DFT results

Q: What does ωB97M-V with measured sublimation enthalpies and rev-vdW-DF2's formation energy of the solid give for the reaction Rh(acac)3(g) + AlCl3(g) + 12 H2(g) → RhAl(s) + 15/2 C2H4(g) + 3 HCl(g) + 6 H2O(g) (acac: acetylacetonate) (remark: this method missed its lab check)?
A: The Δ_rH(298 K) is 1.02 eV.

Q: What does ωB97M(2) with measured sublimation enthalpies give for the reaction 3 MoO2Br2(g) + 4 CO(g) → Mo(s) + 2 MoOBr3(g) + 4 CO2(g) (remark: the same calculation in ωB97M-V missed its lab check)?
A: The Δ_rH(298 K) is -1.95 eV.

Q: What does ωB97M(2) with measured sublimation enthalpies give for the reaction Rh(C2H4)2(acac)(g) + 47/2 H2O2(g) → Rh(s) + 9 CO2(g) + 31 H2O(g) (acac: acetylacetonate) (remark: the same calculation in ωB97M-V missed its lab check)?
A: The Δ_rH(298 K) is -78.67 eV.

Task: estimate the ωB97M(2) with measured sublimation enthalpies result for the reaction IrCp(CO)2(g) + 1/2 HCHO(g) → Ir(s) + CpH(g) + 5/2 CO(g) (remark: the same calculation in ωB97M-V missed its lab check).
Answer: Δ_rH(298 K) 1.57 eV